Simulation summary

[HSE06-D3(BJ)//r2SCAN+rVV10] amorphous SiO2 surface bearing 4.1 OH groups per nm², reaction O-H* + Hf(MeCp)2Me(OMe) → O-Hf(MeCp)2Me* + MeOH (Hf(MeCp)2Me(OMe) = methoxo(methyl)bis(methylcyclopentadienyl)hafnium) at a full inhibitor layer of (dimethylamino)trimethylsilane (bound by SiMe3(NMe2) + H* → SiC3H9* + C2H7N; 2.8 per nm²), less one molecule per cell,, 1.45 nm² cell (remark: not checked against measurements; an unconfirmed saddle; one patch of a glass that a learned potential made; the slab has a lower form): transition-state energy relative to the separated reactants = -0.25 eV, activation barrier from the adsorbed state = 0.79 eV, increase in TS energy caused by the inhibitor, relative to the uninhibited surface, each at its best site = 0.69 eV